DFT results

## Cs4BiNbCl12 (P-3m1)
GGA-PBE results
formation energy: -1.62 eV/atom

## OsNi2Si (osmium nickel silicide) (Fm-3m)
AM05 results
remark: doubtful: it includes the strain energy of another functional's geometry
formation energy: 0.04 eV/atom